DFT results

DFT-PBEsol gives the (100) surface of Ga3N2As (space group Imm2) (6.9 Å film) an ionization potential (IP) of 5.28 eV.
DFT-PBE predicts that an aluminum substitutional on silicon (AlSi) (site 2 of 4) in PtSi4Ti3 (space group Pm, #6) (doped with 6.25% aluminum) has a DOS near E_F (about ±0.4 eV) of 0.586 states/eV per atom.
DFT-PBEsol predicts that a (1 1 0)-oriented surface of rubidium hexafluoronickelate(IV) (space group Fm-3m, #225) (8.9 Å thick) has a calculated E_g of 1.39 eV.
DFT-PBE predicts that the (100) surface of Cs5Sr2BiSb2 (space group I4mm) (12.0 Å film) has an ionization potential (IP) of 2.15 eV.
DFT-PBEsol predicts that a (1 0 0)-oriented surface of CoMnSi (space group Pnma, #62) (11.2 Å thick) has a total magnetic moment per atom of 1.24 μB per atom.
DFT-PBEsol predicts that a sheet of Al3InGa2TeSe5 has an E_mix (reference: In4Ga2TeSe5 and Al4Ga2TeSe5 sheets of the same type) of -2.509 meV atom⁻¹.
DFT (r2SCAN) predicts that an indium substitutional on silicon (InSi) in Heusler Co2MnSi (1/8 substitution) (remark: doubtful: it includes the strain energy of another functional's geometry) has a substitution energy E_sub of 2.44 eV.
SevenNet-l3i5 (machine-learned potential) gives C2GaV (space group P3m1, #156) a single-crystal elastic constant C11 of 274.7 GPa, a single-crystal elastic constant C12 of 222.2 GPa, a single-crystal elastic constant C13 of 104.1 GPa, a single-crystal elastic constant C33 of 126.0 GPa and a single-crystal elastic constant C44 of 29.55 GPa.
DFT-PBEsol predicts that neutral aluminum on the zirconium site (AlZr) (site 3 of 3) in Al6OZr10 (space group P-31m, #162) (34-atom supercell, referenced to the pure elements) (remark: doubtful: it includes the strain energy of another functional's geometry) has a formation energy E_f of -0.05 eV.
DFT (r2SCAN) predicts that the (11-20) surface of NbWCN (space group P3m1) (4.4 Å film) has an electron work function of 4.16 eV.
DFT-PBEsol predicts that a neutral tellurium monovacancy (VTe) (site 4 of 4) in PdPtSe2Te2 (space group P3m1, #156) (calculated in a cell of 36 atoms) has a DOS near E_F (about ±0.4 eV) of 0.367 states/eV per atom.
DFT-PBEsol gives the (110) surface of ZrTiSi4 (space group F222) (8.5 Å film) an E_surf of 2.25 J/m^2.